HSE06 predicts that tetragonal copper indium tin selenide (CuInSnSe$_{4}$) [I-4] has a theoretical bandgap energy of 1.5 eV. In experiments on CuInSnSe4 (tetragonal), the band gap is 0.71 eV.
LDA predicts that orthorhombic aluminum bismuth selenide (Al$_{5}$Bi$_{3}$Se$_{3}$) [Pmm2] has a mean atomic volume of 29 Å³/atom.